Experiment gives unstrained Mn2Sn (P63/mmc) a saturation moment per atom of 0.9 μB. According to DFT (PBE), Ni2In-type Mn2Sn [No. 194] (uniaxial strain ∥ [1-100]: -0.5%) has a net magnetic moment μ of 2.00 μ_B/atom.
According to r2SCAN meta-GGA, trigonal Pb3Se2Te [No. 164] ((0001) in-plane biaxial strain of -0.75%) has a calculated band gap of 0.68 eV.
At the DFT-LDA level, monoclinic Ge8Si7C [No. 8] (P = 6 GPa) shows a largest Ge–ligand distance in the first coordination shell of 2.401 Å and a relative volume change of -5.690 %.
According to rev-vdW-DF2, Sn2MgO3 [P4/nmm] has a mass per unit volume of 4.864 g/cc, a mean nearest-neighbor separation of 2.165 Å, a unit cell dimension a of 3.916 Å, a lattice constant c of 13.79 Å and a ⟨d⟩ from the Mg site to its 4 NNs of 1.965 Å.